the aluminum arsenide–GeSn (Sn content 3.125%) heterointerface, (110) orientation, at the in-plane lattice constant of GaAs was studied in HSE06+SOC, where its valence-band edge of AlAs above that of Ge0.96875Sn0.03125 equals -1.334 eV, its calculated band gap Eg of AlAs equals 1.969 eV and its calculated band gap Eg of Ge0.96875Sn0.03125 equals 0.579 eV. a film of yttrium fluoride (010) [Pnma] on dimolybdenum nitride (001) [I41/amd] was studied in r2SCAN+rVV10 (remark: this method missed its lab check), where its normal component of the film's electronic dielectric tensor equals 2.59. Within r2SCAN, NiSi2(001)/Si(001) interface with B substituted for Si (incorporated dose: 0.84x10^14 at/cm2) (remark: a nearly equal site gives another shift; the reference site may not be converged; an idealized interface; this method failed its lab check) is found to have an interfacial segregation energy (Si bulk reference) of -0.54 eV and a bulk-to-interface segregation energy ΔE_seg (NiSi2 bulk reference) of -1.13 eV. Within r2SCAN+rVV10 with HSE06 band edges, a PbTi3O7(001) [P21/m]/hafnium silicate (100) [I41/amd] stack is found to have a valence-band edge of PbTi3O7 above that of HfSiO4 of 1.39 eV and a conduction-band edge of PbTi3O7 above that of HfSiO4 of -2.61 eV. Within r2SCAN+rVV10, a film of silicon nitride (10-10) [P31c] on molybdenum(110) [Im-3m] (remark: this method missed its lab check) is found to have an out-of-plane static dielectric constant of the film of 7.84. the cobalt disilicide/H-terminated diamond(001) interface was studied in r2SCAN with HSE06 band edges (remark: this method failed its lab check), where its n-type barrier height equals 4.88 eV and its p-type barrier height equals 0.41 eV. Within r2SCAN, Pt dopant on the interfacial Ni site of the NiGe(212)/Ge(001) contact (incorporated dose: 1.55x10^14 at/cm2) (remark: the Fermi level reaches a band edge; an idealized interface; this method failed its lab check) is found to have a change in electron barrier height upon doping of -0.01 eV. Within r2SCAN, CoSi2(110)/Si(110) interface with B substituted for Si (incorporated dose: 1.59x10^14 at/cm2) (remark: another sort of site lies lower; the Fermi level reaches a band edge; an idealized interface; this method failed its lab check) is found to have a change in electron barrier height upon doping of 0.42 eV. Within r2SCAN+rVV10, a film of dimolybdenum nitride (001) [I41/amd] on platinum disulfide (0001) [P-3m1] (remark: this method failed a lab check: work of separation) is found to have an ideal work of separation (W_sep) of 1.90 J m⁻². Within r2SCAN+rVV10, a film of manganese aluminum (101) [P4/mmm] on rubidium telluride (110) [Fm-3m] (remark: this method failed a lab check: work of separation) is found to have an ideal work of separation (W_sep) of 0.58 J m⁻². Within r2SCAN+rVV10, Fm-3m Pd(111) on P63/mmc GaSe(0001) (remark: this method failed a lab check: work of separation) is found to have an ideal work of separation (W_sep) of 1.14 J m⁻². a film of lithium hydride (100) [Fm-3m] on barium fluoride (110) [Fm-3m] was studied in r2SCAN+rVV10, where its ideal work of separation (W_sep) equals 0.39 J m⁻², its shortest interfacial contact distance equals 1.88 Å and its interface dipole potential equals 1.19 eV. Within r2SCAN+rVV10, P4/mmm FePt(100) on Fd-3m La2Zr2O7(110) (remark: this method failed a lab check: work of separation) is found to have an ideal work of separation (W_sep) of 1.10 J m⁻². Within r2SCAN+rVV10, Pnma Sr2Si(100) on R-3m BaSiF6(10-10) is found to have an ideal work of separation (W_sep) of 0.41 J m⁻², a shortest interfacial contact distance of 2.47 Å and an interface dipole potential of 0.14 eV. Ni2In3 on InP(110) was studied in r2SCAN, where its interfacial energy equals 0.83 J m⁻². Within HSE06, H as an interstitial at the interface of Al0.5Ga0.5As on GaAs(001) (1.56×10¹⁴ per cm²) is found to have a bulk-to-interface segregation energy ΔE_seg (GaAs bulk reference) of -0.07 eV, a bulk-to-interface segregation energy ΔE_seg (Al0.5Ga0.5As bulk reference) of 0.07 eV and a ΔE for solute transfer (bulk GaAs → bulk Al0.5Ga0.5As) of -0.13 eV. Within dielectric-dependent PBE0, the a-Dy0.6Ga0.4O1.5/silicon interface (remark: a learned potential made the glass; this method failed its lab check; 4f levels left out) is found to have a calculated Eg (insulator) of 5.335 eV. Within r2SCAN+rVV10, a film of hafnium oxide (110) [Pca21] on zinc metatitanate (10-14) [R-3] is found to have an ideal work of separation (W_sep) of 2.01 J m⁻², a shortest interfacial contact distance of 1.85 Å and an interface dipole potential of -0.88 eV. Within r2SCAN, the purple plague/zinc oxide (0001) interface is found to have an interfacial energy of -2.03 J m⁻². a CuPd(110) coating on aluminum fluoride (10−10) (rhombohedral trifluoride type) was studied in r2SCAN+rVV10 (remark: this method failed a lab check: a work of adhesion's change between two substrates), where its separation work equals 0.25 J m⁻², its effective work of adhesion min(W_sep, 2γ_metal) equals 0.25 J m⁻² and its wetting angle equals 151 °. the a-SiTiO4/4H-SiC interface was studied in r2SCAN with hybrid band edges (remark: a learned potential made the glass), where its valence band offset (barrier for holes) equals 2.655 eV. Within r2SCAN, amorphous Hf0.6Y0.4O1.8 on 4H-SiC (remark: a learned potential made the glass) is found to have a density of the insulating layer of 7.385 g/cc and an electronic contribution to the insulator's dielectric constant of 3.933. Within r2SCAN, the Hf5Si3/silicon(110) interface is found to have an interfacial energy of 1.04 J m⁻². F-43m GaAs(100) on P4/nmm LiOH(001) was studied in r2SCAN+rVV10, where its ideal work of separation (W_sep) equals 0.37 J m⁻², its shortest interfacial contact distance equals 1.98 Å and its interface dipole potential equals 2.78 eV. a film of ditungsten carbide (111) [Pbcn] on niobium carbide (100) [Fm-3m] was studied in r2SCAN+rVV10, where its ideal work of separation (W_sep) equals 3.57 J m⁻², its shortest interfacial contact distance equals 2.00 Å and its work function of W2C minus that of NbC equals 0.78 eV. the crystalline titanium/a-HfO2 interface, interfacial oxygen 2 nm⁻² was studied in r2SCAN (remark: a learned potential made the glass), where its Φm of the separated electrode equals 4.049 eV and its ideal work of separation with unrelaxed surfaces equals 4.645 J m⁻². Within r2SCAN+rVV10 with dielectric-dependent hybrid r2SCAN band edges, a zinc germanium arsenide (100) [I-42d]/Ga2AsP(001) [P-4m2] [zincblende (100)] stack, coincidence cell 3 (remark: not checked against measurements) is found to have a valence-band edge of ZnGeAs2 above that of Ga2AsP of 0.35 eV and a conduction-band edge of ZnGeAs2 above that of Ga2AsP of -0.52 eV. Within r2SCAN, the palladium/Ga2AsSb(001) interface is found to have an interfacial energy of -2.20 J m⁻². Within r2SCAN+rVV10 with HSE06 band edges, yttrium disilicide (10-10) [P6/mmm] on neodymium nitride (100) [Fm-3m] (remark: this method failed a lab check: a barrier's change between two metals on one substrate; 4f levels left out) is found to have an n-type barrier height of -0.26 eV and a p-type barrier height of 0.76 eV. amorphous Si0.6B0.4O0.72N0.72 on GaN was studied in r2SCAN (remark: a learned potential made the glass), where its density of the insulating layer equals 2.276 g/cc and its electronic contribution to the insulator's dielectric constant equals 2.760. Within r2SCAN+rVV10, a film of tungsten mononitride (10-10) [P-6m2] on HgCdTe2(001) [P-4m2] [zincblende (100)] is found to have a shortest interfacial contact distance of 3.42 Å and an interface dipole potential of 0.09 eV. Within r2SCAN, the CaMo/a-HfSiO4 interface (remark: a learned potential made the glass) is found to have a Φm of the separated electrode of 2.726 eV and an ideal work of separation with unrelaxed surfaces of 2.669 J m⁻².